DFT results

compound  symmetry  case  functional  result
Y3HfO  Pm-3m  -  r²SCAN  bulk modulus K 79 GPa
Li14Mn2O9  P-3, No. 147  +3% biaxial strain in the (0001) plane  HSE  largest local magnetic moment (spin contribution) 4.096 μ_B; strain energy 7.168 meV/atom; mean in-plane stress σ∥ (positive = tensile) 3.955 GPa
Ti8Al4CN3  P-3m1  -3% uniaxial strain along [1-100], other dimensions held  DFT-LDA  N(E) within ~0.4 eV of EF 0.431 states/eV per atom
Ti3VSe3Te5  P3m1, No. 156  -  rev-vdW-DF2  magnetization M 0.1 μB per atom